Computed values

monoclinic BiSO₃F (space group P2₁/m) / r2SCAN / mean electronic relative permittivity: 3.319 / long-wavelength refractive index (mean over directions): 1.822
orthorhombic Sb₂O₃ (space group Pccn) / PBEsol / mean electronic relative permittivity: 5.598 / long-wavelength refractive index (mean over directions): 2.366 [experiment: refractive index = 2.35 (orthorhombic, at 589 nm)]
triclinic RbMgAsBr₅Cl (space group P1) / PBEsol / mean electronic relative permittivity: 3.571 / long-wavelength refractive index (mean over directions): 1.890
monoclinic AuAl₂S₃I (space group Cm) / PBEsol (remark: doubtful) / mean electronic relative permittivity: 6.468 / long-wavelength refractive index (mean over directions): 2.543
Rb2PdF2IBr (space group Pm) / LDA (remark: doubtful) / mean electronic relative permittivity: 3.481 / long-wavelength refractive index (mean over directions): 1.866
orthorhombic RbO₂Cl (space group Cmcm), on the lattice of KO2Cl / LDA / mean electronic relative permittivity: 2.818 / long-wavelength refractive index (mean over directions): 1.679
monoclinic Sc₂Se₃ (space group C2/m) / PBEsol (remark: doubtful) / mean electronic relative permittivity: 10.53 / long-wavelength refractive index (mean over directions): 3.245
rhombohedral CdGa₄P₄Se (space group R3m), +0.5% uniaxial strain along [0001] / PBEsol (remark: doubtful) / mean electronic relative permittivity: 10.44 / long-wavelength refractive index (mean over directions): 3.231
Cs2SnCl4I2 (space group I4/mmm) / r2SCAN / mean electronic relative permittivity: 3.181 / long-wavelength refractive index (mean over directions): 1.784
CaO / PBEsol / mean electronic relative permittivity: 3.852 / long-wavelength refractive index (mean over directions): 1.963 / birefringence (extraordinary less ordinary index): 0.000 [experiment: electronic permittivity = 3.33 (rocksalt), refractive index = 1.83 (cubic, at 589 nm, light microscopy)]
CdZrSeO6 (space group P312) / HLE16 / mean electronic relative permittivity: 3.843 / long-wavelength refractive index (mean over directions): 1.960
trigonal InGa₂Al₃As₆ (space group P3m1), on the lattice of InGa2Al3P6 / GAM (remark: doubtful) / mean electronic relative permittivity: 9.621 / long-wavelength refractive index (mean over directions): 3.102